Computed values

[r2SCAN + Landauer transport] interstitial N at the Σ11 (113)[1-10] symmetric tilt grain boundary in L12 Al3Sc, solute coverage of 1.81 nm⁻² (remark: this method missed its lab check on pure metals' clean boundaries; may not be converged): ΔγGB (specific resistance change from the clean GB) = -0.020 fΩ m², areal resistance = 1.72 fΩ m², mean reflection coefficient for electrons = 49.6 %, Landauer conductance per unit area = 0.2885 ×10¹⁵ S/m²
[ωB97M-V/C-PCM//B3LYP-D4] aqueous cleavage of the Si-H bond of Si(OSiH3)3-H (a cluster model of silicon's native oxide) by F⁻, associative attack at 1 molar etchant, with 3 more water molecules included explicitly (remark: this method missed its lab check): free energy of activation ΔG_act (25 °C, max. rise from reactants or any prior minimum) = 77.6 kJ mol⁻¹, per-bond log10 TST rate (rate in s⁻¹) for 1 M etchant at T = 25 °C = -0.8
[ωB97M-V//ωB97X-D3(BJ)] gas-phase dissociative electron attachment e⁻ + Si(OMe)3(StBu) → Si(OMe)3 + StBu⁻ (remark: not checked against measurements): 0 K thermochemical threshold energy = 2.11 eV
[r2SCAN+rVV10] bare cubic TaN(100), distorted, C atom (bonded to 2 C and O, and to Ta of the surface) of intact adsorbed hexafluoroacetylacetone (enol), coverage 0.65 per nm² (remark: the thin slab distorts; the surface is metastable, as it has a lower form): min. C-C bond distance = 1.48 Å, max. C-C bond distance = 1.51 Å, internuclear distance of the carbon-oxygen bond = 1.49 Å, d(C–Ta_surf) = 2.34 Å, height above the topmost non-hydrogen atom of the adsorbate-free surface = 1.5 Å
[LDA on PBEsol geometries] trigonal Ta2N in P-3m1, random distribution of Cl on the N sublattice, concentration 36% on the nitrogen sublattice, 12.1 per 100 sites overall (remark: the lattice partly rebuilt itself on relaxing; a cell changed shape, which a film might not allow; not fully relaxed): density of states at the Fermi level = 0.52 states/(eV atom)
[ωB97M-V/SMD//B3LYP-D4] HF-mediated Si–N bond breaking with H3O⁺ participation in the Si(OH)3-N(SiH3)2 cluster model of SiN_x in aqueous media, 3 additional explicit water molecules, 1 M preassociated etchant, associative pathway (remark: this method missed its lab check): G(reactant complex) − G(separated reactants) at 25 °C = 25.9 kJ mol⁻¹, free energy of activation from the separated reactants to the first transition state at 25 °C (Si–F bond formation with 2 hydrogen transfers) = 53.2 kJ mol⁻¹, Gibbs energy of the addition intermediate at 25 °C measured from the isolated reactants = 1.7 kJ mol⁻¹, Gibbs free energy of TS2 (Si–N bond cleavage) relative to the separated reactants at 25 °C = 12.4 kJ mol⁻¹, ΔGPC relative to isolated reactants (T = 25 °C) = -32.9 kJ mol⁻¹
[CCSD(T)//ωB97X-D3(BJ)] F atom elimination from CF2CFCF2 upon gas-phase electron capture to leave the CF2CFCF⁻ anion, parent molecule: pentafluoroallyl radical (remark: not checked against measurements): 0 K thermochemical threshold energy = 2.74 eV
[transition-state theory on HSE06-D3(BJ)//r2SCAN+rVV10] a-SiO2 with a surface OH coverage of 4.1 per nm², tetrakis(dimethylamido)hafnium adsorbed on a full inhibitor layer of 1,3-dimethylimidazol-2-ylidene (bound by IMe + H* → C5H9N2*; 0.7 per nm²), surface cell area 1.45 nm² (remark: not checked against measurements; one patch of a glass that a learned potential made; the slab has a lower form; with estimated vibrations): Arrhenius parameter Ea of molecular desorption at 250 °C = 1.20 eV, log10 k_des (k_des in s⁻¹) for desorption of the intact molecule at 150 °C = 7.9, log10 k_des (k_des in s⁻¹) for desorption of the intact molecule at 250 °C = 10.7, log10 k_des (k_des in s⁻¹) for desorption of the intact molecule at 350 °C = 12.5
[r2SCAN+rVV10 with PBEsol's Born charges and ε∞] rutile TiO2 with 2 Y_Ti and 1 V_O per 8-f.u. cell, (101) film with in-plane lattice fixed to RuO2, most favorable arrangement found, P1 symmetry, in the ideal rutile frame, one domain, fixed-cell response at 0 K (remark: this method missed its lab check; the rutile cell is partly reconstructed; the cell is polar, so this may be a frozen ferroelectric's response; undoped rutile TiO2 comes out much too soft): smallest principal component of the static permittivity tensor = 20.6, principal static dielectric constant ε2 (ε1 ≤ ε2 ≤ ε3) = 34.5, max. principal static k-value = 62.0
[DFT (r2SCAN)] Σ59 (7-13)[11-2] symmetric tilt grain boundary in fcc Cu (remark: this method missed its lab check): GB energy = 1.018 J m⁻², areal excess volume = 0.34 Å
[B3LYP-D4/C-PCM] eighth transition state in the aqueous oxidation of the Si-Sn bond of SiF3-SnH3 (a cluster model of SiGeSn) by HO2⁻, 3 further explicit waters, etchant at 1 mol/L, multistep oxidation; at this point: Sn-O forms, Si-Sn breaks and O-O breaks: distance between the central Si and the leaving Sn = 2.745 Å, magnitude of the unstable-mode frequency = 446 1/cm
[r2SCAN + Boltzmann transport with electron-phonon scattering] CsCl-type BeTi (remark: this method missed its lab check): phonon contribution to the electrical resistivity at 295 K = 22.0 μΩ cm, carrier mean free path of the electrons at 295 K, as the ρλ product over the electron-phonon resistivity = 13.5 nm
[rev-vdW-DF2] splitting of CH3NH* into CH3* + NH* on the mixed nickel/silicon-terminated NiSi(111) surface (remark: this method missed its lab check): energy barrier for the surface reaction from the adsorbed initial state = 1.96 eV
[DFT (PBEsol)] t-phase (P42/nmc) HfO2 with Gd and Si dopants on 6.25% and 3.12% of the cation sites and compensating vacancies on 1.56% of the O sublattice, zero pressure, one Hf29Gd2SiO63 SQS (remark: the same calculation in r2SCAN+rVV10 missed its lab check; the tetragonal cell is distorted, and is tetragonal only on average): ΔE vs. Pca2_1 = -8.7 meV per formula unit
[r2SCAN+rVV10] Si0.5Ge0.5(100)-(2×1), with one F on each dimer atom, etch step F(g) → F (on the site's own Si), with the surface's Ge-Si (the named bond) parted (the first reaction of F• near the Si-Ge dimer bond of (*Ge)2(*GeF)SiF), initial bond lengths at one Si site: Si–F 1.59 Å, Si–Ge 2.38, 2.39, 2.46 Å, cell area 1.22 nm² (remark: one random arrangement of the alloy): ZPE correction to the reaction energy (separated reactants → product) = 0.06 eV
[CCSD(T)//ωB97X-D3(BJ)] gas-phase dissociative ionization e⁻ + SiCl2(OiPr) → SiCl(OiPr) + Cl⁺ + 2 e⁻ (remark: not checked against measurements): 0 K thermochemical threshold energy = 15.54 eV